{"compound": "the gas-phase reaction GeMe2Cl2 → GeMe2Cl + Cl", "method": "PBE0-D3(BJ)", "Ge-Cl distance to the leaving ligand in the reactant [Å]": 2.157, "total Wiberg-Mayer bond order to the leaving ligand": 0.86, "relaxed force constant of the bond that breaks [N/m]": 234, "Bader charge on the leaving ligand in the reactant [e]": -0.58, "electronic dissociation energy to unrelaxed fragments [kJ/mol]": 424}
{"compound": "gas-phase reaction GeCl2 → GeCl + Cl", "method": "PBE0-D3(BJ)", "Ge-Cl distance to the leaving ligand in the reactant [Å]": 2.182, "total Wiberg-Mayer bond order to the leaving ligand": 1.04, "relaxed force constant of the bond that breaks [N/m]": 213, "Bader charge on the leaving ligand in the reactant [e]": -0.57, "electronic dissociation energy to unrelaxed fragments [kJ/mol]": 406}
{"compound": "gas-phase reaction GeEtCl3 → GeEtCl2 + Cl", "method": "PBE0-D3(BJ)", "Ge-Cl distance to the leaving ligand in the reactant [Å]": 2.137, "total Wiberg-Mayer bond order to the leaving ligand": 0.88, "relaxed force constant of the bond that breaks [N/m]": 250, "Bader charge on the leaving ligand in the reactant [e]": -0.54, "electronic dissociation energy to unrelaxed fragments [kJ/mol]": 398}
{"compound": "gas-phase reaction GeCl3(OiPr) → GeCl2(OiPr) + Cl", "method": "PBE0-D3(BJ)", "Ge-Cl distance to the leaving ligand in the reactant [Å]": 2.126, "total Wiberg-Mayer bond order to the leaving ligand": 0.87, "relaxed force constant of the bond that breaks [N/m]": 259, "Bader charge on the leaving ligand in the reactant [e]": -0.53, "electronic dissociation energy to unrelaxed fragments [kJ/mol]": 385}
{"compound": "the gas-phase reaction GeF2Cl2 → GeF2Cl + Cl", "method": "PBE0-D3(BJ)", "Ge-Cl distance to the leaving ligand in the reactant [Å]": 2.093, "total Wiberg-Mayer bond order to the leaving ligand": 0.95, "relaxed force constant of the bond that breaks [N/m]": 302, "Bader charge on the leaving ligand in the reactant [e]": -0.49, "electronic dissociation energy to unrelaxed fragments [kJ/mol]": 387}
{"compound": "gas-phase reaction GeCl3Br → GeCl2Br + Cl", "method": "PBE0-D3(BJ)", "Ge-Cl distance to the leaving ligand in the reactant [Å]": 2.117, "total Wiberg-Mayer bond order to the leaving ligand": 0.89, "relaxed force constant of the bond that breaks [N/m]": 271, "Bader charge on the leaving ligand in the reactant [e]": -0.50, "electronic dissociation energy to unrelaxed fragments [kJ/mol]": 366}